First-principles data

According to DFT-r2SCAN, the (010) face of Zr₂NbCN₂ in Imm2, orthorhombic (4.5 Å thick layer) (remark: doubtful) has a density of states within about 0.2 eV of the Fermi energy of 0.417 states/eV per atom.
At the DFT-PBE level, PtCuSn2 in Pnnm shows an a of 5.311 Å, a unit-cell parameter b of 7.098 Å, a lattice parameter c of 4.247 Å, a density of 10.29 g/cm3, a nearest-neighbor distance averaged over all atoms of 2.686 Å and a minimum nearest-neighbour distance of 2.656 Å.
According to WC, the (001) face of W₂Mo in I4/mmm, tetragonal (4.7 Å thick layer) has a density of states within about 0.2 eV of the Fermi energy of 1.999 states/eV per atom.
According to DFT (LDA), the (100) face of Co₃Pd₄ in C2/m, monoclinic (15.7 Å thick layer) has a density of states within about 0.2 eV of the Fermi energy of 1.165 states/eV per atom, a spin polarisation near the Fermi level of -74.39 % and a maximum local spin moment of 1.911 μB.
According to DFT-PBEsol, Ba₃SrTe₄ in Pm-3m, cubic has a maximum zone-centre vibrational frequency of the computational cell of 111.6 1/cm and a ΔH_mix relative to BaTe (Fm-3m) and SrTe (Fm-3m) of 16.05 meV/atom.
According to DFT-r2SCAN, a sheet of MoSe2 has a VBM depth below vacuum of 5.57 eV.
At the PBE+D3(BJ) level, an isolated sheet of CuSnO₂ in P4mm, tetragonal (thickness of 3 layers) (remark: doubtful) shows a vacuum work function of 5.14 eV.
According to DFT-PBEsol, the (11-20) face of Ag₂ClBr in R-3m, rhombohedral (3.9 Å thick layer) has a VBM depth below vacuum of 6.01 eV.
According to PBE0@PBE, the (110) face of pyrite-type ZnSe₂ (6.6 Å thick layer) has a VBM depth below vacuum of 6.00 eV.
At the DFT-PBEsol level, PbGeSi4N8 in Pm (remark: doubtful) shows a hole eff. mass (directional harmonic avg.) of 2.671 m_0.
At the DFT (LDA) level, the (10-10) face of SnGe in P6₃mc, hexagonal (H-terminated 11.2 Å slab) shows a VBM depth below vacuum of 4.50 eV.
At the DFT (LDA) level, the (100) face of HfVO₄ in Cmmm, orthorhombic (13.1 Å thick layer) shows a net magnetic moment μ of 0.17 μB per atom.